Within transition-state theory on optB88-vdW//r2SCAN+rVV10 (no better than guessing on published processes), the initial uptake of tricarbonyl(trimethylenemethane)ruthenium after the inhibitor acetic acid (100 Pa; a layer with a one-molecule gap in each cell wherever it stays) on bare Ru(0001) surface relative to the β-Si$_{3}$N$_{4}$(0001) surface with OH and NH densities of 6.0 and 6.0 nm⁻² (precursor at 10 Pa) (remark: r2SCAN+rVV10 missed its lab check on sticking probabilities; first steps on ideal surfaces, not a film's selectivity; the limits are for a further step that takes 1 s or no time; the slab has a lower form; this approach missed its lab check on selectivity; uptake on Ru(0001) is rough; uptake on hydroxylated Si3N4 may be too low) is found to have a lower limit of log10 of the uptake rate on Ru(0001) over that on hydroxylated Si3N4 (250 °C) of -10.3, a lower limit of log10 of the uptake rate on Ru(0001) over that on hydroxylated Si3N4 (350 °C) of -8.7, a upper limit of log10 of the uptake rate on Ru(0001) over that on hydroxylated Si3N4 (250 °C) of -9.0 and a upper limit of log10 of the uptake rate on Ru(0001) over that on hydroxylated Si3N4 (350 °C) of -6.6.